Simulation summary

Formula & Case & Functional & Remark & Result \\
\hline
formation of C5H5* and SiI* from cyclo[CH(SiI)CHCHCHCH]* on silicon-terminated TiSi(210) (axis convention b < c < a) & - & RPBE//rev-vdW-DF2 & the saddle has no imaginary mode on a rigid slab; the saddle is mainly another motion than the bond's breaking & E$_a$ from the adsorbed reactant 0.60 eV \\
CH$_3$CNCH$_3$* → CH$_3$NCCH$_2$* + H* on Cu(111) & - & RPBE//rev-vdW-DF2 & - & E$_a$ from the adsorbed reactant 1.76 eV \\
the reaction Ru(EtCp)2* → Ru(EtCp)* + (EtCp)* on Ru(0001) precovered with 0.6 (EtCp) per nm² & 1.59 nm² cell & rev-vdW-DF2 & this method missed its lab check on clean surfaces' barriers; DFT didn't follow the whole path & E$_a$ from the adsorbed reactant 1.37 eV \\
SiHF$_2$* → SiHF* + F* on Mo(321) & - & RPBE//rev-vdW-DF2 & - & E$_a$ from the adsorbed reactant 0.28 eV \\
the reaction CCHCHCC* → CHCHCC* + C* on Al/Rh-terminated RhAl(110) & - & RPBE//rev-vdW-DF2 & the barrier may be too low, as DFT didn't follow the whole path & E$_a$ from the adsorbed reactant 2.01 eV \\
CH$_3$OH* → CH$_2$OH* + H* on the Si-terminated (10-11) surface of hexagonal MoSi$_2$ & - & rev-vdW-DF2 & this method missed its lab check & E$_a$ from the adsorbed reactant 1.38 eV; apparent activation barrier, referenced to the gas-phase reactant 0.75 eV \\
*SiH$_3$N(C(CH$_3$)(NCH$_3$))(CH$_3$) dissociation to *Me-amd + *SiH$_3$ on the Si termination of RhSi(011) (MnP-type cell with b < a < c) & Me-amd: N,N'-dimethylacetamidinate & RPBE//rev-vdW-DF2 & a lower path, on which other bonds change too, may exist; it probably has a faster way to split; only an estimate, as no saddle converged & E$_a$ from the adsorbed reactant 0.54 eV; apparent activation barrier, referenced to the gas-phase reactant 0.41 eV \\
dissociation step CH$_3$CH(ad) → CH$_3$(ad) + CH(ad) on β-Mo$_2$N(001) with mixed Mo/N termination & - & optB88-vdW//rev-vdW-DF2 & the same calculation in rev-vdW-DF2 missed its lab check & E$_a$ from the adsorbed reactant 0.62 eV \\
surface decomposition of SiBrI$_3$* to SiBrI$_2$* + I* on the Si termination of tetragonal-phase WSi$_2$(112) & - & rev-vdW-DF2 & this method missed its lab check; an adsorbate has partly split & E$_a$ from the adsorbed reactant 0.04 eV \\
the reaction C2H5* → C2H4* + H* on Ni-terminated δ-Ni2Si(100) (axes b < a < c) & - & r2SCAN+rVV10//rev-vdW-DF2 & the same calculation in rev-vdW-DF2 missed its lab check & E$_a$ from the adsorbed reactant 0.23 eV \\
CHNH* → HCN* + H* on the Si-terminated CoSi$_2$(111) surface & - & rev-vdW-DF2 & this method missed its lab check & E$_a$ from the adsorbed reactant 1.38 eV \\
reaction TiCpCl3* → Ti(cyclo[CCHCHCHCH])Cl3* + H* on Si-terminated C54-TiSi2(111) precovered with 7.3 CH3 per nm² & slab area 1.36 × 10⁻¹⁴ cm² per cell & rev-vdW-DF2 & this method missed its lab check on clean surfaces' barriers; the surface itself rearranges; the layer rearranges into a lower form than its reference; counts from the reactant's rearranged layer; the top may be too high, as its layer is in a higher form than the reactant's; may include a further rebuilding of the surface & E$_a$ from the adsorbed reactant 2.25 eV \\
ethylcyclopentadiene dehydrogenation (EtCpH* → EtCp* + H*) on Ni(111) & EtCpH: 1-ethylcyclopentadiene & RPBE//rev-vdW-DF2 & - & E$_a$ from the adsorbed reactant 0.37 eV; apparent activation barrier, referenced to the gas-phase reactant 0.43 eV \\
CH$_3$N(CH)CH$_2$CH$_2$N(CH$_3$)CH$_3$(a) → CH$_3$N(CH)CH$_2$CH$_2$N(CH$_2$)CH$_3$(a) + H(a) on CoAl(110)-Al/Co & - & RPBE//rev-vdW-DF2 & - & E$_a$ from the adsorbed reactant 1.34 eV \\
the reaction Ta(CH3)2(NH3)Cl2* → Ta(CH3)2Cl2* + NH3* on N-terminated ε-TaN(10-11) & - & rev-vdW-DF2 & this method missed its lab check; a stray imaginary mode, so a lower structure may lie near & E$_a$ from the adsorbed reactant 0.85 eV \\
CHCHCHCHC(C)O* → CCHCHCHC(C)O* + H* on Ir(211) & - & r2SCAN+rVV10//rev-vdW-DF2 & the same calculation in rev-vdW-DF2 missed its lab check & E$_a$ from the adsorbed reactant 0.78 eV \\